At the r2SCAN level, interstitial Rh in amorphous Ta<sub>3</sub>N<sub>5</sub> (q = -1, ensemble mean over amorphous models, lowest-energy site in each) (remark: this method missed its lab check; a learned potential made the glass; charge or spin leaves the guest in some cells) shows a d<sub>NN</sub> of Rh of 2.06 Å. According to r2SCAN+rVV10, initially unpassivated iridium (100) surface with oxygen adsorbed to an areal density of 0.9 atoms/nm² (surface unit cell of 1.18 nm²) (remark: from a provisional projection) has a baseline mean ICOHP per surviving Ir–Ir back bond, prior to modification, surface Ir that goes on to bond 1 added O of -1.62 eV and a ⟨ICOHP⟩ of intact Ir–Ir backbonds, after modification, surface Ir with 1 added O of -1.39 eV. According to RPBE on rescaled r2SCAN geometries, a freestanding 0.85-nm-thick (01-12)-oriented thin film of trigonal Al<sub>3</sub>Pt<sub>2</sub> (P-3m1, trigonal) (at 300 K, for charge transport in the [01-1-1] direction in a slab of 12 atomic planes) (remark: not checked against measurements) has a ballistic conductance per unit width at E − E<sub>F</sub> = -0.2 eV of 3.85 G₀/nm, a ballistic conductance per unit width at E − E<sub>F</sub> = -0.1 eV of 3.90 G₀/nm, a ballistic conductance per unit width at E − E<sub>F</sub> = +0.1 eV of 3.38 G₀/nm and a ballistic conductance per unit width at E − E<sub>F</sub> = +0.2 eV of 2.80 G₀/nm. At the rev-vdW-DF2 level, AlH2(dmap) adsorbed on Al/Cu-terminated η2-CuAl(001) (axes b < c < a) (dmap: 1-dimethylamino-2-propoxide) (remark: this method missed its lab check on binding energies) shows a Gibbs adsorption energy within the harmonic approximation at 200 °C and 10 Pa of -1.16 eV, a Gibbs adsorption energy within the harmonic approximation at 300 °C and 10 Pa of -0.86 eV and a Gibbs adsorption energy within the harmonic approximation at 400 °C and 10 Pa of -0.56 eV. At the r2SCAN-D4//ωB97X-D3(BJ) level, the Mo(CH<sub>3</sub>)<sub>2</sub>Cl<sub>3</sub>···Al(CH<sub>3</sub>)<sub>2</sub>Cl product complex formed by gas-phase ligand exchange between Mo(CH<sub>3</sub>)Cl<sub>4</sub> and Al(CH<sub>3</sub>)<sub>3</sub> (calculated as a doublet) (remark: not checked against measurements) shows an enthalpy minus the summed enthalpies of the isolated reactants, all at 298 K of -142.4 kJ/mol. According to HSE06-D3(BJ)//r2SCAN+rVV10 with a CCSD(T) cluster correction, the reaction O-GaMe2* + MeNH2 → O-GaMe(NHMe)* + CH4 (co-reactant's ligand exchange; following O-H* + GaMe3 → O-GaMe2* + CH4; the grafted Ga is bonded to one O and one OH of the surface) on α-cristobalite SiO<sub>2</sub>(101) with a single-silanol density of 4.9 nm⁻² (1.63 nm² surface cell) (remark: not checked against measurements; includes a rearrangement of the surface) has a reactant adsorption energy (negative if bound) of -1.23 eV. At the ωB97M-V/SMD//B3LYP-D4 level, the initial intermediate of the aqueous cleavage of the Y-O bond in YF<sub>2</sub>(H<sub>2</sub>O)-OY(OH)<sub>2</sub>(H<sub>2</sub>O), a cluster model for Y<sub>2</sub>O<sub>3</sub>, by H<sub>2</sub>O<sub>2</sub> with its O-O bond intact (3 further explicit waters, etchant at 1 mol/L, a path on which the metal first binds the new group; at this point: with the bond whole and a new group other than water on the metal) shows a Wiberg index of the scissile Y–O bond to the leaving group of 0.45, a partial charge on the central Y from IAO population analysis of 1.47 e and an IAO partial charge of the leaving oxygen atom of -0.85 e. At the r2SCAN level, InAlP<sub>2</sub> in the P-4m2 structure with 3.12% substitution of In by Mg (3.4×10²⁰ cm⁻³) (neutral dopants arranged periodically in an ordered alloy, fixed undoped r2SCAN cell, without spin-orbit interaction) (remark: not checked against measurements) shows a ratio of doped to pristine band group velocity at the Fermi level, with supercell folding corrected for of 0.96, a retained spectral weight (unfolded band, Fermi surface) of 91 %, a magnesium admixture in the band at the Fermi energy of 0.5 % and a fraction of the band on the replaced host atom prior to doping, at the Fermi surface of 0.5 %. According to r2SCAN+rVV10, a C atom (in C8H10O2Ru; bonded to O and Ru, and to Pt of the surface; one of 2 alike) of the adsorbed product of the step Ru(dmbd)(CO)3 → Ru(dmbd)(CO)2* + CO* (dmbd = 2,3-dimethylbutadiene) on Pt(111)-(2×2)-O (θ = 1/4, fcc sites) (adsorbate coverage of 0.94 per nm²) (remark: the program warned about the relaxation's electronic state; the product may have lower forms) has a C–O bond length of 1.17 Å, a C–Ru bond length of 2.02 Å, a C–Pt(surf) bond length of 2.03 Å and a Δz above the uppermost heavy atom of the adsorbate-free surface of 1.0 Å. According to B3LYP-D4/C-PCM, the second transition state in the aqueous oxidation of the Ge-Ge bond of GeH2(OH)-GeH3 (a cluster model of germanium) by H2O2 with HCl (3 further explicit waters, etchant at 1 mol/L, its parts already together, multistep oxidation; at this point: H transfer) has a germanium–germanium separation along the bond to the leaving group of 2.438 Å and an imaginary frequency magnitude of 450 cm-1. At the r2SCAN level, scandium diffusing by the vacancy mechanism in cubic Cu (Fm-3m, cubic) (occupying the Cu lattice site, associated with a missing Cu atom) (remark: this method missed its lab check on differences between solutes) shows an E<sub>a</sub> for diffusion, equilibrium c<sub>v</sub> of 1.61 eV and an activation energy for diffusion with a frozen-in vacancy concentration of 0.45 eV. According to optB88-vdW//rev-vdW-DF2, the formation of CH<sub>3</sub>CHOH* and H* from CH<sub>3</sub>CH<sub>2</sub>OH* on the Ru(0001) slab with Cp preadsorbed at a surface density of 1.9 nm⁻² (1.59 nm² surface supercell) (remark: the same calculation in rev-vdW-DF2 missed its lab check on clean surfaces' barriers) has a forward activation barrier from the adsorbed reactant of 0.83 eV and an E<sub>TS</sub> − E(separately adsorbed products) of 0.86 eV. According to PBEsol, a 3-atom Nb cluster on bare monoclinic HfO2(-111) (lowest form found, unreacted with the surface) (remark: the same calculation in r2SCAN+rVV10 missed its lab check; rests on an intact structure that is metastable against reacting with the surface) has an E<sub>b</sub> = [n E<sub>adatom</sub>/slab − E<sub>cluster</sub>/slab − (n − 1) E<sub>slab</sub>]/n of 2.26 eV and a ΔE for detaching one adatom to infinite separation on the surface of 3.55 eV. At the ωB97X-D3(BJ) level, the vapor-phase protonolysis of Al(N(CH<sub>3</sub>)<sub>2</sub>)3 with HBr, yielding Al(N(CH<sub>3</sub>)<sub>2</sub>)2Br + HN(CH<sub>3</sub>)<sub>2</sub> shows an Al–N interatomic distance for the bond that reacts in the first reactant of 1.78 Å, a Mayer's bond order for the reacting aluminum-nitrogen bond in the first-listed reactant of 1.11, an Al partial charge in the first reactant (Hirshfeld scheme) of 0.58 e, a H–Br bond length (reacting bond, second reactant) of 1.42 Å and a second-reactant Mayer bond order for the H–Br bond that undergoes reaction of 0.99. At the LAK on r2SCAN geometries level, an O atom (bonded to 2 Ga and 1 Zn; 2.75 Å from the defect) at an O vacancy holding two H (charge 0; as two H on metals; the missing O was bonded to 3 Ga; nearest metals Ga at 1.7 Å, Ga at 1.9 Å, Ga at 2.0 Å, Ga at 3.2 Å and Zn at 3.2 Å) in amorphous Ga-Zn oxide (Ga:Zn = 5:1) (remark: such values missed their lab check; a learned potential made the glass; includes a lasting rearrangement of the glass) shows a ¹⁷O QCC (C_Q) of -5.23 MHz. At the r2SCAN level, N on Si's site with added H near the interface of HfO2 on Si(001) (8.2 Å into the Si from interface 2, the lower (001) face of Si against HfO2) (remark: one site in one model; the passivant doesn't stay bonded at the defect; not checked against measurements) shows an energy of the passivation reaction with respect to free H<sub>2</sub> molecules, for a Fermi level at the center of the Si bandgap (negative values exothermic) of -0.60 eV. At the LAK on r2SCAN geometries level, a Ga atom (neighbours O at 1.81, 1.86, 1.87 and 1.88 Å; nearest metal Ga at 3.06 Å; 2.45 Å from the defect) at interstitial H (charge +1; as a hydroxyl; nearest metals Ga at 2.5 Å, Zn at 2.6 Å, Ga at 2.7 Å, In at 2.7 Å and In at 2.8 Å) in In-Ga-Zn oxide (amorphous, 1:1:2 metal atomic ratio) (remark: such values missed their lab check; a learned potential made the glass; includes a lasting rearrangement of the glass) shows a gallium-71 quadrupolar coupling C_Q of -11.5 MHz and an EFG asymmetry parameter η of 0.70. At the r2SCAN ΔSCF on HSE06 geometries level, an O atom (bonded to 2 Zn at 1.94 to 2.06 Å, 1 Ga at 1.97 Å and 1 In at 2.14 Å; 2.8 Å from the defect's centre; 3.4 Å into the amorphous InGaZnO4 from the interface) at an O vacancy with added N (charge -1; 0.9 Å into the amorphous InGaZnO4 from the interface) in a stack of non-crystalline SiO<sub>2</sub> layer over a non-crystalline InGaZnO<sub>4</sub> underlayer (remark: atoms' shifts narrowly missed their lab check; one small model of the interface) shows an O 1s BE shift (reference: mean peak position inside the amorphous InGaZnO<sub>4</sub>, defect absent) of -0.56 eV. At the RPBE//r2SCAN+rVV10 level, the etch step (*N)2(*NH)Ge(NH2) + HF(g) + H2O(g) → (*N)2(*NH)GeF + H2O(g) + NH3(g) (HF replacing NH2, with H2O as the proton's relay; Ge in place of the reacting Si atom) on β-Si3N4(0001) with 6.0 NH2 and 6.0 NH per nm² (1.50 nm² cell) (remark: r2SCAN+rVV10 missed its lab check on barriers) shows an energy barrier from the adsorbed reactants to the transition state of 1.01 eV. According to HSE06, a magnesium substitutional complexed with a carbon self-interstitial in cubic diamond (C) (charge -1, spin 1/2, about Cs symmetry, nucleus: C with 4 C at 1.49 to 1.56 Å, 2.25 Å from the atom with the most spin, mean of 2 alike) has a ¹³C Fermi contact term a of 34.0 MHz, a dipolar part of the ¹³C hyperfine interaction, (A∥ − A<sub>iso</sub>)/2 of 3.70 MHz, an atomic spin population (Voronoi partitioning) of 0.030 electrons, a spin-up minus spin-down s occupation in the atom's PAW sphere of 0.005 electrons and a spin-up minus spin-down p occupation in the atom's PAW sphere of 0.016 electrons. At the r2SCAN level, Mg on Ga's site with added H near the interface of pseudomorphic Al0.25Ga0.75N on GaN(0001) (4.0 Å into the Al0.25Ga0.75N from interface 1, the Ga face, (0001), of GaN against Al0.25Ga0.75N) (remark: one site in one model; this method missed its lab check) shows a N-H bond length, charge state 0 of 1.026 Å, a harmonic N-H bond-stretching frequency, q = 0 of 3310 cm-1, an anharmonic N-H stretch wavenumber, charge state 0 of 3139 cm-1, a harmonic N–D stretching frequency, charge state 0 of 2419 cm-1 and an anharmonic N–D stretching-mode wavenumber (q = 0) of 2327 cm-1. According to r2SCAN-D4//ωB97X-D3(BJ), gaseous BMe2(SiMe3) (name: dimethyl(trimethylsilyl)borane) (remark: not checked against measurements) has an ionization energy without geometry relaxation of 8.47 eV and a first adiabatic ionization energy of 7.60 eV. According to r2SCAN, Ga on Al's site in RuAl (Pm-3m) (remark: not checked against measurements) has a dissolution energy of Ga with elemental bulk Ga and Al as reference states of 0.72 eV. According to LC-ωPBE-D3(BJ)/SMD//B3LYP-D4, the aqueous cleavage of the Ge-Si bond of Ge(SiH3)(OH)2-SiH3 (a cluster model of SiGe) by HF (2 further explicit waters, etchant at 1 mol/L, an alternative to the lowest path found, direct path with no adduct) (remark: this method missed its lab check; ωB97M-V's barriers for Ge and SiGe are far above those from measured etch rates) has a ΔG‡ at 25 °C (maximum rise in G from the reactants or any prior minimum) of 175.1 kJ/mol. At the r2SCAN level, anatase TiO<sub>2</sub> (I41/amd) with a 1.56% Zr fraction on the Ti sublattice (4.6×10²⁰ cm⁻³) (periodic dopants in the neutral charge state, lattice vectors of the r2SCAN-relaxed undoped host, spin-orbit effects omitted) (remark: not checked against measurements) shows a relative conduction band velocity at E<sub>F</sub> assuming one electron per dopant (doped over undoped, with the dopant-array band-folding correction) of 1, a spectral weight of the unfolded conduction band at the level corresponding to one electron per dopant of 99 %, a Zr contribution to the conduction band at the energy reached by filling it with one electron per dopant of 0.2 % and a host CB weight on the substitution site before doping (at E<sub>F</sub> for one electron per dopant) of 1.5 %. According to RPBE on r2SCAN geometries, one impact of a neutral 50 eV Ar atom on bare MgO(100) (incident along the normal, aimed at a point 0.1 Å from the highest Mg atom, on a line that passes 0.10 Å from Mg at the top and 0.09 Å from O 2.1 Å below the top, slab at 0 K, at the moment of the greatest force on the projectile) (remark: not checked against measurements; one trajectory, not a mean) has an E<sub>pot</sub> − E<sub>pot</sub>(slab at rest, projectile at ∞) of 22.26 eV. According to r2SCAN+rVV10, the reaction Si-C + H2S → Si-SH + H-C of one molecule with one Si-C bond in SiCO glass without hydrogen (carbon content 9 at.%, represented by Si<sub>42</sub>C<sub>10</sub>O<sub>64</sub>) (at one 1.94 Å Si–C bond selected for a low transition-state energy, attacked Si coordinated by 3 O and 1 C, leaving C by 4 Si at 106°, 110° and 114° to that bond) (remark: not checked against measurements; the glass is a bond-switching model) has an initial-state energy (molecule next to the bond) referenced to the free gas and the bare glass of -0.51 eV. At the r2SCAN+rVV10 level, a Si dangling bond (backed by three Si, a centre of the Pb family) near the interface of SiO<sub>2</sub>/Si(001) (0.9 Å into the Si from interface 1, total charge 0, reaction: Si-Cl + H2O → Si-OH + HCl) (remark: one path at one site in one model; the products have a lower arrangement; not checked against measurements) shows a FS energy vs. lone neutral passivated center and H<sub>2</sub>O(g) of 1.11 eV. At the r2SCAN+rVV10 level, antipolar orthorhombic (Pbca) HfO<sub>2</sub> doped with 6.25 cat.% Mg, charge-compensated by oxygen vacancies on 3.12% of the O sites (in-plane lattice fixed to the polar phase's (111) plane at -2% biaxial strain, most stable orientation of this phase, one Hf<sub>30</sub>Mg<sub>2</sub>O<sub>62</sub> special quasirandom structure) (remark: not checked against measurements) shows a total energy relative to the ferroelectric orthorhombic (Pca2_1) film of -28.8 meV per formula unit. According to LAK on r2SCAN geometries, an In atom (bonded to 4 O; to 5 O without the defect; 2.17 Å from the defect) at an O vacancy with one H 2.3 Å away (charge -1; as H on metal; the missing O was bonded to 4 In; the metals nearest to the vacant site are Ga at 1.6 Å, In at 2.2 Å, In at 2.3 Å, In at 2.6 Å and In at 3.7 Å) in amorphous In-Ga oxide (In:Ga = 3:1) (remark: such values missed their lab check, which had only other elements; a learned potential made the glass; it may ionize in a larger cell; metals trap two of the electrons, and in HSE06 such forms are almost never as stable as charge +1) has a ¹¹⁵In nuclear quadrupole coupling constant (C_Q) of 329 MHz. According to HSE06, Ge on Al's site next to a vacancy of Al in alpha-Al2O3 (R-3c) (in its lowest form at each charge) (remark: not checked against measurements) has an algebraically smallest eigenvalue of P<sub>ij</sub>, the elastic dipole tensor, in the -2 charge state with E<sub>F</sub> at the valence-band edge (positive if the crystal expands) of 2.0 eV, an intermediate principal value of the elastic dipole tensor (positive = expansive) for charge state -2, Fermi level at the VBM of 11.6 eV and a maximum principal elastic dipole, charge -2, E<sub>F</sub> − E<sub>VBM</sub> = 0 (positive for expansion) of 11.6 eV. At the transition-state theory on RPBE//r2SCAN+rVV10 level, the reaction O-Zr(C5H5)(NMe2)2* → O-ZrH(C5H5)(NMe2)* + MeN=CH2 (β-hydride elimination; following O-H* + ZrCp(NMe2)3 → O-Zr(C5H5)(NMe2)2* + HNMe2; the grafted Zr is bonded to two O of the surface) on hydroxylated monoclinic ZrO<sub>2</sub>(-111) surface with a bridging OH density of 4.5 nm⁻² (surface cell area 1.33 nm²) (remark: not checked against measurements; a lower path may exist; the saddle may be that of another motion) shows a log10 of the rate constant in s⁻¹ at 100 °C of -10.3, a log10 of the rate constant in s⁻¹ at 200 °C of -5.3, a log10 of the rate constant in s⁻¹ at 300 °C of -1.9 and a log10 of the rate constant in s⁻¹ at 400 °C of 0.4.